LAK with a full core hole on r2SCAN geometries run on a-InGaZnO4 at a low density of 5.24 g/cm³, O atom (neighbours Ga at 1.87 Å (which has 4 O), Zn at 2.08 Å (4 O), Zn at 2.13 Å (4 O), In at 2.19 Å (6 O)), defect-free, melt-quenched sample 2, broadened by 1 eV, energy scale aligned to the experimental peak of ZnO (remark: not checked against measurements; a learned potential made the glass) finished: O K-edge absorption cross section at the 1st of 3 peaks = 1.19 Mb, O K-edge XANES peak height (absolute cross section, 2nd of 3 peaks) = 0.95 Mb, absolute height of the 3rd of 3 oxygen K-edge absorption peaks = 0.76 Mb
LAK with a full core hole on r2SCAN geometries run on non-crystalline In-Zn oxide of metal composition In:Zn = 1:3, O atom (neighbours Zn at 1.91 Å (which has 4 O), Zn at 1.93 Å (4 O), Zn at 2.00 Å (4 O), In at 2.11 Å (6 O)), defect-free, melt-quenched sample 3, broadened by 1 eV, energy scale aligned to the experimental peak of ZnO (remark: not checked against measurements; a learned potential made the glass) finished: O K-edge absorption cross section at the 1st of 2 peaks = 0.81 Mb, O K-edge XANES peak height (absolute cross section, 2nd of 2 peaks) = 1.27 Mb
LAK with a full core hole on r2SCAN geometries run on a-InGaZnO (In:Ga:Zn = 1:3:6), O atom (neighbours Zn at 1.90 Å (which has 4 O), Zn at 1.91 Å (4 O), In at 2.00 Å (4 O); 3.73 Å from the defect) at an O vacancy (charge +2; the missing O was bonded to 1 Ga and 2 Zn; nearest metals Ga at 1.8 Å, Zn at 2.6 Å, Zn at 3.0 Å, Zn at 3.3 Å and Zn at 3.5 Å), broadening width 1 eV, energies corrected to reproduce the experimental peak in ZnO (remark: not checked against measurements; a learned potential made the glass; includes a lasting rearrangement of the glass) finished: O K-edge absorption cross section at the 1st of 3 peaks = 1.04 Mb, O K-edge XANES peak height (absolute cross section, 2nd of 3 peaks) = 0.41 Mb, absolute height of the 3rd of 3 oxygen K-edge absorption peaks = 0.38 Mb
LAK with a full core hole on r2SCAN geometries run on amorphous In-Ga-Zn oxide (In:Ga:Zn = 1:1:4), O atom (neighbours Zn at 1.97 Å (which has 4 O), Ga at 1.98 Å (5 O), Zn at 2.01 Å (4 O), Zn at 2.05 Å (4 O)), defect-free, quenched sample 2, 1 eV broadening, energy scale calibrated to ZnO's measured peak (remark: not checked against measurements; a learned potential made the glass) finished: O K-edge absorption cross section at the 1st of 3 peaks = 0.97 Mb, O K-edge XANES peak height (absolute cross section, 2nd of 3 peaks) = 0.80 Mb, absolute height of the 3rd of 3 oxygen K-edge absorption peaks = 0.72 Mb
r2SCAN with a full core hole run on a-InGaZnO (In:Ga:Zn = 2:1:1), O atom (neighbours Ga at 1.94 Å (which has 5 O), Zn at 2.00 Å (5 O), In at 2.10 Å (5 O)), defect-free, melt-quenched sample 1, broadened by 1 eV, energy scale aligned to the experimental peak of ZnO (remark: not checked against measurements; a learned potential made the glass) finished: O K-edge absorption cross section at the 1st of 3 peaks = 1.00 Mb, O K-edge XANES peak height (absolute cross section, 2nd of 3 peaks) = 0.75 Mb, absolute height of the 3rd of 3 oxygen K-edge absorption peaks = 0.34 Mb
r2SCAN with half a core hole run on amorphous In-Ga-Zn oxide (In:Ga:Zn = 2:1:2), O atom (of a hydroxyl; neighbours Ga at 1.91 Å (which has 4 O), Zn at 2.08 Å (5 O), In at 2.57 Å (6 O); H at 0.997 Å; 1.0 Å from the defect) at interstitial H (charge +1; as a hydroxyl; nearest metals Ga at 2.3 Å, Ga at 2.5 Å, Zn at 2.7 Å, Ga at 3.3 Å and In at 3.3 Å), 1 eV broadening, energy scale calibrated to ZnO's measured peak (remark: not checked against measurements; a learned potential made the glass; includes a lasting rearrangement of the glass) finished: O K-edge absorption cross section at the 1st of 3 peaks = 1.10 Mb, O K-edge XANES peak height (absolute cross section, 2nd of 3 peaks) = 1.41 Mb, absolute height of the 3rd of 3 oxygen K-edge absorption peaks = 0.67 Mb
r2SCAN with a full core hole run on amorphous In-Ga oxide (In:Ga = 1:1), O atom (neighbours Ga at 1.87 Å (which has 4 O), Ga at 1.88 Å (4 O), Ga at 1.91 Å (3 O); 3.16 Å from the defect) at an O vacancy (charge 0; the missing O was bonded to 2 In and 1 Ga; nearest metals Ga at 1.5 Å, In at 1.7 Å, In at 2.7 Å, Ga at 3.1 Å and Ga at 3.2 Å), 1 eV broadening, energy scale calibrated to ZnO's measured peak (remark: not checked against measurements; a learned potential made the glass) finished: O K-edge absorption cross section at the 1st of 4 peaks = 1.16 Mb, O K-edge XANES peak height (absolute cross section, 2nd of 4 peaks) = 1.10 Mb, absolute height of the 3rd of 4 oxygen K-edge absorption peaks = 0.72 Mb, oxygen K-edge X-ray absorption cross section at peak 4 of 4 = 0.39 Mb
LAK with a full core hole on r2SCAN geometries run on a-InGaZnO (In:Ga:Zn = 3:1:2), O atom (of a hydroxyl; neighbours Zn at 2.02 Å (which has 4 O), In at 2.13 Å (5 O), In at 2.38 Å (5 O); H at 0.970 Å; 0.97 Å from the defect) at interstitial H (charge +1; as a hydroxyl; nearest metals Zn at 2.5 Å, In at 2.5 Å, Zn at 2.7 Å, In at 2.8 Å and Ga at 3.5 Å), broadening width 1 eV, energies corrected to reproduce the experimental peak in ZnO (remark: not checked against measurements; a learned potential made the glass; includes a lasting rearrangement of the glass) finished: O K-edge absorption cross section at the 1st of 3 peaks = 1.77 Mb, O K-edge XANES peak height (absolute cross section, 2nd of 3 peaks) = 0.56 Mb, absolute height of the 3rd of 3 oxygen K-edge absorption peaks = 0.62 Mb
r2SCAN with a full core hole run on non-crystalline In-Ga oxide of metal composition In:Ga = 3:1, O atom (neighbours In at 2.17 Å (which has 4 O), In at 2.20 Å (6 O), In at 2.21 Å (5 O), In at 2.42 Å (5 O); 2.63 Å from the defect) at an O vacancy (charge 0; the missing O was bonded to 3 In; nearest metals In at 1.8 Å, In at 2.2 Å, In at 2.3 Å, In at 2.8 Å and Ga at 3.8 Å), broadening width 1 eV, energies corrected to reproduce the experimental peak in ZnO (remark: not checked against measurements; a learned potential made the glass) finished: O K-edge absorption cross section at the 1st of 4 peaks = 0.95 Mb, O K-edge XANES peak height (absolute cross section, 2nd of 4 peaks) = 0.68 Mb, absolute height of the 3rd of 4 oxygen K-edge absorption peaks = 0.69 Mb, oxygen K-edge X-ray absorption cross section at peak 4 of 4 = 0.35 Mb
r2SCAN with a full core hole run on a-InGaZnO (In:Ga:Zn = 1:3:2), O atom (neighbours Ga at 1.81 Å (which has 4 O), Zn at 2.01 Å (4 O), In at 2.17 Å (6 O)), defect-free, melt-quenched sample 1, broadened by 1 eV, energy scale aligned to the experimental peak of ZnO (remark: not checked against measurements; a learned potential made the glass) finished: O K-edge absorption cross section at the 1st of 4 peaks = 1.03 Mb, O K-edge XANES peak height (absolute cross section, 2nd of 4 peaks) = 0.56 Mb, absolute height of the 3rd of 4 oxygen K-edge absorption peaks = 0.83 Mb, oxygen K-edge X-ray absorption cross section at peak 4 of 4 = 0.52 Mb
LAK with a full core hole on r2SCAN geometries run on a-InGaZnO (In:Ga:Zn = 1:2:1), O atom (of a hydroxyl; neighbours Ga at 1.90 Å (which has 4 O), Ga at 1.97 Å (5 O); H at 0.971 Å; 0.97 Å from the defect) at interstitial H (charge +1; as a hydroxyl; nearest metals Ga at 2.4 Å, Ga at 2.4 Å, Zn at 2.4 Å, Ga at 2.7 Å and Zn at 2.8 Å), broadening width 1 eV, energies corrected to reproduce the experimental peak in ZnO (remark: not checked against measurements; a learned potential made the glass) finished: X-ray absorption cross section at the single peak of the oxygen K edge = 1.70 Mb
LAK with a full core hole on r2SCAN geometries run on a-InGaZnO (In:Ga:Zn = 5:1:6), O atom (neighbours Zn at 2.00 Å (which has 4 O), Zn at 2.19 Å (5 O), In at 2.19 Å (6 O), In at 2.21 Å (6 O)), defect-free, melt-quenched sample 3, broadened by 1 eV, energy scale aligned to the experimental peak of ZnO (remark: not checked against measurements; a learned potential made the glass) finished: O K-edge absorption cross section at the 1st of 2 peaks = 0.83 Mb, O K-edge XANES peak height (absolute cross section, 2nd of 2 peaks) = 1.13 Mb